Formula, System, Theory, Remark, Result
β-Si3N4(0001) with 6.0 NH2 and 6.0 NH per nm², "reaction N-SiH2I* + NH2 → N-SiH2(NH2)* + I (ligand's substitution by a radical; following N-H* + SiH2I2 → N-SiH2I* + HI; the grafted Si is bonded to one NH of the surface), 1.50 nm² cell", r2SCAN+rVV10, -, "highest occupied level of the slab (before the step, relative to vacuum) -4.80 eV; lowest unoccupied level of the slab (before the step, relative to vacuum) -0.94 eV; highest occupied level of the slab (after the step, with any gaseous product gone, relative to vacuum) -4.29 eV; lowest unoccupied level of the slab (after the step, with any gaseous product gone, relative to vacuum) -0.53 eV"
"Si(111), with one H on each top Si atom, after replacing 0.9 H per nm² by Cl", 1.15 nm² cell, r2SCAN+rVV10, this method missed its lab check on level shifts, highest occupied level of the slab (relative to vacuum) -5.13 eV; lowest unoccupied level of the slab (relative to vacuum) -3.84 eV